{"compound": "Pd5Pb3", "space_group": "Pmmn", "method": "r2SCAN", "volume [Å³ per atom]": 19.0}
{"compound": "BaGd12Cu3O23F", "space_group": "P1", "system": "(01-1) surface", "method": "r2SCAN", "remark": "may be polar", "surface energy σ [J m⁻²]": 0.81}
{"compound": "OsLa2NaO6", "space_group": "P21/c", "method": "r2SCAN", "density [g cm⁻³]": 7.24, "decomposition energy (negative if stable) [meV/atom]": -37, "atomization energy per atom [eV/atom]": 6.06}
{"compound": "SnMg2Te4", "space_group": "I-4", "system": "Ag_{i}", "method": "r2SCAN+rVV10", "remark": "may include the filling of a band", "Ag binding energy (one added atom) [eV]": -0.52}
{"compound": "HfNF", "space_group": "P4/mmm", "method": "r2SCAN+rVV10", "modulus of rigidity [GPa]": 116, "Young's modulus of elasticity [GPa]": 295}
{"compound": "Hf3YN5", "space_group": "Cm", "system": "He_{i}", "method": "r2SCAN", "net cell magnetic moment change ΔM for one added He atom [μ_B]": 0.00}
{"compound": "InCoW2", "space_group": "Cmcm", "method": "r2SCAN", "remark": "the magnetic order is undecided", "magnetic moment per atom [μ_B/atom]": 0.00}
{"compound": "SnIn2Ni3", "space_group": "P-6m2", "method": "r2SCAN", "density [g cm⁻³]": 8.54, "decomposition energy (negative if stable) [meV/atom]": -6, "atomization energy per atom [eV/atom]": 3.91, "D(E_F) [per eV per atom]": 0.56}
{"compound": "Zn2Mo3N(111) surface", "space_group": "P4132", "method": "r2SCAN", "surface energy σ [J m⁻²]": 2.26}
{"compound": "ErTa7O19", "space_group": "P-6c2", "method": "r2SCAN", "density [g cm⁻³]": 8.71, "decomposition energy (negative if stable) [meV/atom]": 2}
{"compound": "PtCaTeO6", "space_group": "P312", "method": "r2SCAN+rVV10", "modulus of rigidity [GPa]": 57, "Young's modulus of elasticity [GPa]": 148}
{"compound": "Au4SmSi2", "space_group": "Cmmm", "method": "r2SCAN", "bulk elastic modulus [GPa]": 124}
{"compound": "SnHfPb2O6", "space_group": "R3", "method": "HSE06", "magnetic moment per atom [μ_B/atom]": 0.00}
{"compound": "cubic iron germanide(100) surface", "method": "RPBE", "energy of adsorption of COOH (GGA-RPBE) [eV]": -0.25, "energy of adsorption of HCOO (GGA-RPBE) [eV]": -1.05, "COOH adsorption energy minus HCOO adsorption energy using the RPBE functional [eV]": 0.80}
{"compound": "BiLuO4", "space_group": "P4/nbm", "method": "r2SCAN+rVV10", "modulus of rigidity [GPa]": 29, "Young's modulus of elasticity [GPa]": 82}
{"compound": "BiAl2Sb", "space_group": "I-42d", "system": "Be_{Al}", "method": "the study of a defect (r2SCAN+rVV10, against HSE06's band edges)", "defect formation enthalpy at mid-gap E_F under the growth conditions most favourable to the defect [eV]": 0.48}
{"compound": "MoO3 (molybdenum(VI) oxide)", "space_group": "Pnma", "method": "r2SCAN+U", "bulk elastic modulus [GPa]": 25}
{"compound": "BiAsO3(010) surface", "space_group": "P21/c", "method": "r2SCAN", "valence band maximum below the vacuum level [eV]": 5.78}
{"compound": "In2Au11Ag7", "space_group": "P4mm", "method": "r2SCAN", "bulk elastic modulus [GPa]": 124}
{"compound": "CuHgAlSe3", "space_group": "C2221", "method": "r2SCAN+rVV10", "volume [Å³ per atom]": 23.7}
{"compound": "ZrCuRbS3(001) surface", "space_group": "P21/m", "method": "r2SCAN", "surface energy σ [J m⁻²]": 0.33}
{"compound": "NaMg2Hf3", "space_group": "P-6m2", "system": "(0001) surface", "method": "r2SCAN+rVV10", "vacuum work function [eV]": 2.07}
{"compound": "Al4HfC4", "space_group": "P-3m1", "system": "temperature: 300, bands: hse06, doping: 20", "method": "Boltzmann transport at a constant relaxation time (r2SCAN's bands fitted to HSE06's, with spin-orbit coupling)", "Seebeck coefficient at 300 K and an electron concentration of 10²⁰ cm⁻³ in the constant relaxation time approximation [μV/K]": -150, "conductivity effective mass at an electron concentration of 10²⁰ cm⁻³ and 300 K [m₀]": 0.38, "complexity factor N_v*K* at an electron doping level of 10²⁰ cm⁻³ and T = 300 K": 6.5, "n-type PF_max (300 K, τ = 10 fs) [μW/(cm K²)]": 17.4, "maximum n-type power factor along the best axis at 300 K (τ = 10 fs) [μW/(cm K²)]": 26.2, "n-type power factor anisotropy at 300 K (best-axis peak over worst-axis value at the same doping)": 43.4}
{"compound": "TaIn3O7", "space_group": "C2221", "method": "HSE06", "computed E_g^dir [eV]": 2.79}